{"compound": "ZrTiV4Ge4", "space_group": "P4/m", "method": "r²SCAN+rVV10", "remark": "doubtful: it includes the strain energy of another functional's geometry", "TiV₂Ge₂–ZrV₂Ge₂ mixing energy (P4/mbm endmembers as reference) [meV atom⁻¹]": 7.199}